Simulation summary

| Formula | Space group | Case | Method | Remark | Result |
|---|---|---|---|---|---|
| NiFe | #12 | (100) surface plane, slab thickness = 4.1 Å | DFT-PBEsol | - | surface energy 2.3 J/m2 |
| ordered Ta0.25Nb0.75 | #225 | - | PET-MAD-S 1.6 (machine-learned potential) | - | longitudinal speed of sound in a polycrystal 3.582 km/s; transverse speed of sound in a polycrystal 1.274 km/s; elastic Debye temperature 163.7 K |
| KRbSn2O3 | #166 | neutral rubidium-site vacancy, 28-atom supercell | DFT (LDA) | - | mean outward shift of the defect site's first shell of neighbours 0.120 Å; largest shift of a host atom 0.122 Å |
| HfZrCN | #160 | neutral hydrogen interstitial, pure-element reservoirs, 28-atom supercell | PET-OMat-S (machine-learned potential) | - | formation energy 1.2 eV |
| defect chalcopyrite CdGa2Se4 | - | silicon incorporated on the gallium sublattice (site 1 of 2), 10% Si doping, -0.5% biaxial strain in the (001) plane | DFT-PBE | - | lattice constant a 5.839 Å; lattice constant c 11.11 Å; mean distance from the doped site to its 4 nearest neighbours 2.333 Å; change in volume per atom 0.474 % |
| InAlPAs | R3m | (11-20) surface, 10.3 Å film | revPBE | doubtful: it includes the strain energy of another functional's geometry | surface energy 0.4 J/m2 |
| HgZnSSe | P3m1 | (11-20) surface, 8.1 Å film | WC | - | ionization potential 5.9 eV |
| BeGeAs2 | R3m | - | SevenNet-l3i5 (machine-learned potential) | - | shear modulus (Hill average) 29.37 GPa; Young's modulus (Hill average) 77.72 GPa; elastic constant C11 109.8 GPa; elastic constant C12 52.77 GPa; elastic constant C13 48.07 GPa; elastic constant C33 144.7 GPa |